Simulation summary

Compound & Space group & Functional & Calculated VBM–CBM gap [eV] \\
\hline
ScNbN2 & P63/mmc & HSE & 0.4 \\
Hf2ZrN4 & Cmcm & G0W0 with spin-orbit coupling & 0.7 \\
W$_2$Mo$_5$ & R$\bar{3}$m, No. 166 & r²SCAN & 0.0 \\
Ba$_2$InTaO$_6$ (barium indium tantalate) & Fm$\bar{3}$m, No. 225 & DD-r2SCANH with spin-orbit coupling & 6.8 \\